[SOGGA] Li2RaGeSe4 (space group I-42m), -2.4% uniaxial strain along [100], other dimensions held: calculated lowest direct bandgap = 1.244 eV
[hybrid DFT (HSE06)] BaMgSeSO8 (space group R3), at 5 GPa: calculated lowest direct bandgap = 6.699 eV
[DFT (LDA)] ScSb3Se4Te2 (space group Cm, No. 8), -1% axial strain in the [010] direction: calculated lowest direct bandgap = 0.596 eV
[DFT (LDA)] InAl4P4As (space group I-4, No. 82): calculated lowest direct bandgap = 1.942 eV